{"compound": "TiSnSe4", "space_group": "No. 10", "method": "DFT-LDA", "formation energy from the elements [eV atom⁻¹]": -0.72}
{"compound": "BiSbSeTe2", "space_group": "Pm", "method": "PBE+D3(BJ)", "formation energy from the elements [eV atom⁻¹]": -0.22}